With r2SCAN, we obtain for CaRuSn [P4/nmm] a ⟨V_Bader⟩(Ca) of 15.3 Å³, a ⟨V_Bader⟩(Ru) of 22.2 Å³ and a ⟨V_Bader⟩(Sn) of 33.7 Å³.
Calculations on Zr8Cu [I4/mmm] with r2SCAN yield a Bader partial charge averaged over Zr sites of 0.17 e and a Bader partial charge averaged over Cu sites of -1.32 e.
With r2SCAN+SOC, we obtain for BaVO2(SeO3)F [Pbca] a valence-band spin splitting Δv of 0.00 meV, a spin-splitting parameter α of the valence band of 0.00 eV Å, a conduction-electron spin splitting of 0.00 meV and a conduction-band spin-splitting coefficient α of 0.00 eV Å.
Calculations on Zr3Ni4As4 [I-42m] with r2SCAN shifted to the HSE06 gap yield a static refractive index n(0) of 4.09, an optical dielectric constant of 16.7, an index of refraction at 589 nm of 4.48, a long-wavelength birefringence of 0.042, a birefringence Δn at 589 nm of 0.194 and a direct optical absorption onset E_onset at 1 μm⁻¹ of 1.23 eV.
With r2SCAN+rVV10, we obtain for Rb2AgTaTe4 [Fddd] a Ta–Te nearest-neighbor distance of 2.62 Å, an Ag–Te nearest-neighbor distance of 2.79 Å and a Rb–Te nearest-neighbor distance of 3.71 Å.
With r2SCAN, we obtain for Hf2Rh3Pt3 [Pmmm] a calculated E_gap with SO coupling of 0.00 eV.
With r2SCAN, we obtain for NaNpMo2O8 [I-4] an electron effective mass m* of 2.10 mₑ.
With r2SCAN, we obtain for LiMgPtGe [F-43m] a V/N of 14.9 A^3/atom.
With r2SCAN, we obtain for Ag5PSe4Cl2 [Amm2] a calculated energy gap of 1.21 eV.
With r2SCAN+SOC, we obtain for BaMgMo2O8 [P-3m1] a valence-band spin splitting Δv of 0.00 meV, a spin-splitting parameter α of the valence band of 0.00 eV Å, a conduction-electron spin splitting of 0.00 meV and a conduction-band spin-splitting coefficient α of 0.00 eV Å.
With r2SCAN, we obtain for La2Ir3CuGa4 [P-4m2] (remark: metallic, and in good metals electrons carry most of the heat) a K/μ of 7.44, a compressional wave velocity of 3.82 km/s, a speed of sound (transverse waves) of 1.29 km/s, an average speed of sound of 1.46 km/s, a Debye temperature TD of 164 K and a minimum lattice contribution to the thermal conductivity of 0.50 W/(m K).
Calculations on Mg3Cr4(PO4)6 [P-1] with r2SCAN+U yield a hole effective mass along [100] of 2.5 mₑ.